DFT results

At the LAK on r²SCAN geometries level, a Ga atom (bonded to 4 O; 2.89 Å from the defect) at an O vacancy (charge 0; the missing O was bonded to 4 In; nearest metals In at 1.7 Å, In at 2.3 Å, In at 2.6 Å, In at 2.7 Å and Ga at 2.9 Å) in a-InGaO (In:Ga = 3:1) (remark: such values missed their lab check; a learned potential made the glass; it may ionize in a larger cell) shows a quadrupole coupling C_Q of ⁷¹Ga of 21.7 MHz.